crystal, symmetry, case, method, remark, result
Na3HgF6, R3, "neutral Na vacancy (site 2 of 3), 30-atom cell", r²SCAN-L, "doubtful: the average over energy may be far from the value at the Fermi level itself, and can even change the other way", density of states within about 0.4 eV of the Fermi energy 0.573 states/eV per atom
RuIr, "I4_1/amd, tetragonal", "Au_Ir defect, 1 out of 16", r2SCAN, -, density of states within about 0.4 eV of the Fermi energy 0.959 states/eV per atom
ZrAuGe2, "P4/mmm, tetragonal", "Li_Au defect, 1 out of 8", PBEsol, -, density of states within about 0.4 eV of the Fermi energy 0.430 states/eV per atom
Zr5Sn3P, P63/mcm, -, BEEF-vdW, -, density of states within about 0.4 eV of the Fermi energy 0.536 states/eV per atom
D019 MoCo3, "P6_3/mmc, hexagonal", "Sb_Mo defect, 1 out of 6", MS-B86bl, -, density of states within about 0.4 eV of the Fermi energy 0.707 states/eV per atom; degree of spin polarisation around E_F 4.47 %; total spin moment per cell 9.463 Bohr magnetons; maximum local spin moment 0.680 Bohr magnetons
PtAlIn3Ga, "I2_12_12_1, orthorhombic", -, r2SCAN, -, density of states within about 0.4 eV of the Fermi energy 0.301 states/eV per atom; G_VRH 25.12 GPa; Hill Young's modulus E_H 67.81 GPa; mixing energy relative to PtAl4Ga and PtIn4Ga in the P4/mmm structure 39.30 meV atom⁻¹; Hill-averaged Poisson ratio 0.349; polycrystalline longitudinal sound velocity 3.659 km s⁻¹
Au3Cu2Ge, "P4/mmm, tetragonal", "Sb_Ge defect, 1 out of 4", AM05, doubtful, density of states within about 0.4 eV of the Fermi energy 0.343 states/eV per atom
MgLa2Pd3As4, P-4m2, -, PBEsol, -, density of states within about 0.4 eV of the Fermi energy 0.346 states/eV per atom
Ta2NbVN4, Pmm2, -, LDA, -, density of states within about 0.4 eV of the Fermi energy 0.154 states/eV per atom
V2W3C2N3, "P3m1, trigonal", -, HSE12s, -, density of states within about 0.4 eV of the Fermi energy 0.159 states/eV per atom
Ge3Bi2S6, "R3m, rhombohedral", "V_S⁰ defect (site 1 of 6), supercell of 33 atoms", rVV10, -, density of states within about 0.4 eV of the Fermi energy 0.258 states/eV per atom
AuCuIn2Sn4, "P3m1, trigonal", "Sn_Cu⁰ defect, supercell of 32 atoms", HSE06, -, density of states within about 0.4 eV of the Fermi energy 0.360 states/eV per atom
Ni2In3, "P-3m1, trigonal", -, HISS, -, density of states within about 0.4 eV of the Fermi energy 0.250 states/eV per atom
Ti3Pd5, P4/mmm, "Cd substituting for Ti (next to 10 Pd and 4 Ti), 1 in 12", BEEF-vdW, -, density of states within about 0.4 eV of the Fermi energy 0.859 states/eV per atom
TiCo5, Cm, -, PBEsol, -, density of states within about 0.4 eV of the Fermi energy 1.149 states/eV per atom; degree of spin polarisation around E_F -24.27 %; maximum local spin moment 1.271 Bohr magnetons
Pd3Au3Ag, "P6_3/m, hexagonal", "Au_Pd⁰ defect, supercell of 28 atoms", r²SCAN+SOC, "doubtful: the average over energy may be far from the value at the Fermi level itself, and can even change the other way", density of states within about 0.4 eV of the Fermi energy 0.497 states/eV per atom
ScNi4Ga, "F-43m, cubic", -, HSE06, -, density of states within about 0.4 eV of the Fermi energy 0.504 states/eV per atom
B19 TiPd, "Pmma, orthorhombic", "Co_Pd defect, 6.25% Co-doped", r2SCAN, -, density of states within about 0.4 eV of the Fermi energy 1.061 states/eV per atom
Nb2V5Mo5, "C2/m, monoclinic", "neutral vanadium-on-Nb antisite, supercell of 36 atoms", HSE06, -, density of states within about 0.4 eV of the Fermi energy 0.727 states/eV per atom
Ir2Zn2B, "P4/mbm, tetragonal", -, PBEsol, -, density of states within about 0.4 eV of the Fermi energy 0.328 states/eV per atom
Sr2GeAsSb, "P-1, triclinic", -, HSE06, -, density of states within about 0.4 eV of the Fermi energy 0.081 states/eV per atom
Ca5Zn2Al, "Fmmm, orthorhombic", "Hg_Zn defect, 1 out of 8", PBEsol, -, density of states within about 0.4 eV of the Fermi energy 0.867 states/eV per atom
Hf2TaS5Te, "P3m1, trigonal", "Hf_Ta⁰ defect, supercell of 36 atoms", vdW-DF3-opt1, doubtful, density of states within about 0.4 eV of the Fermi energy 0.331 states/eV per atom
Ba4Cu3, "C2/m, monoclinic", -, r2SCAN, -, density of states within about 0.4 eV of the Fermi energy 0.825 states/eV per atom; G_VRH 8.58 GPa; Hill Young's modulus E_H 21.97 GPa; Hill-averaged Poisson ratio 0.280; polycrystalline longitudinal sound velocity 2.470 km s⁻¹; shear sound speed (polycrystalline) 1.365 km s⁻¹
HfZrCSb, "P6_3mc, hexagonal", "V_Sb⁰ defect, supercell of 32 atoms", PBEsol, -, density of states within about 0.4 eV of the Fermi energy 0.492 states/eV per atom
Mo2Ir3Si4, "Imm2, orthorhombic", -, BEEF-vdW, -, density of states within about 0.4 eV of the Fermi energy 0.518 states/eV per atom
Zr2Nb2WC5, "Cm, monoclinic", "W_Nb⁰ defect (site 2 of 2), supercell of 30 atoms", r2SCAN, -, density of states within about 0.4 eV of the Fermi energy 0.293 states/eV per atom
Y6RuRh5, "Cmmm, orthorhombic", -, SOGGA, -, density of states within about 0.4 eV of the Fermi energy 0.425 states/eV per atom
AgCuSnTe3, "P2_1/m, monoclinic", "Cu_Te⁰ defect (next to 3 Ag, 2 Sn and 1 Te), supercell of 24 atoms", PBEsol, -, density of states within about 0.4 eV of the Fermi energy 0.448 states/eV per atom
Co5RuNi6Cu3, P31m, -, HSE06, -, density of states within about 0.4 eV of the Fermi energy 0.305 states/eV per atom; degree of spin polarisation around E_F -27.39 %; maximum local spin moment 2.155 Bohr magnetons
TaNbSn, I4mm, "neutral Nb vacancy, 27-atom cell", HSE06, -, density of states within about 0.4 eV of the Fermi energy 0.400 states/eV per atom
B2 IrAl, "Pm-3m, cubic", "Pb_Al defect, 6.25% Pb-doped", PBEsol, -, density of states within about 0.4 eV of the Fermi energy 0.516 states/eV per atom